DFT results

At the r2SCAN + harmonic transition-state theory level, a non-defective O atom near the Si₄O₅N₂/Si(001) interface (0.2 Å into the Si from interface 1, total charge +1, reaction: H in a bond of the channel → H on the interface's O) (remark: one path at one site in one model; an end point may not be fully relaxed; more than one step, with one saddle converged; only H's modes are counted; no tunnelling; not checked against measurements) shows a kinetic isotope effect on the reverse rate constant, kH/kD, at 125 °C of 3.7 and a kinetic isotope effect on the reverse rate constant, kH/kD, at 400 °C of 2.2.
According to r2SCAN + harmonic transition-state theory, an In dangling bond (backed by two As and two O) near the Al₂O₃/In-terminated InAs(001) interface (1.0 Å into the InAs from interface 1, the upper cation-terminated (001) face of InAs against Al2O3, total charge +1, reaction: In-H + H on an anion → bare In + H2) (remark: one path at one site in one model; may include a change elsewhere in the stack; only H's modes are counted, with one too many at the saddle; no tunnelling; not checked against measurements) has a kinetic isotope effect on the reverse rate constant, kH/kD, at 125 °C of 0.7 and a kinetic isotope effect on the reverse rate constant, kH/kD, at 400 °C of 0.9.
At the r2SCAN + harmonic transition-state theory level, a regular Si-Si bond near the interface of SiO2 on Si(001) (model 2) (1.9 Å into the Si from interface 1, total charge 0, reaction: Si-Si + HF → Si-F + H-Si) (remark: one path at one site in one model; an end point may not be fully relaxed; only H's modes are counted; no tunnelling; not checked against measurements) shows a kinetic isotope effect on the reverse rate constant, kH/kD, at 125 °C of 2.2 and a kinetic isotope effect on the reverse rate constant, kH/kD, at 400 °C of 1.7.
At the r2SCAN + harmonic transition-state theory level, an N vacancy near the interface of SiO₂ deposited on the polar faces of GaN (0.7 Å into the GaN from interface 2, the N face, (000-1), of GaN against SiO2, total charge +1, reaction: among the atoms of the N vacancy + H2, a step that breaks Ga-H and Si-H and forms Ga-H and Si-H) (remark: one path at one site in one model; a more direct path may be much lower; the products have a lower arrangement; only H's modes are counted, with one too many at the saddle; no tunnelling; not checked against measurements) shows a kinetic isotope effect on the reverse rate constant, kH/kD, at 125 °C of 1.1 and a kinetic isotope effect on the reverse rate constant, kH/kD, at 400 °C of 1.0.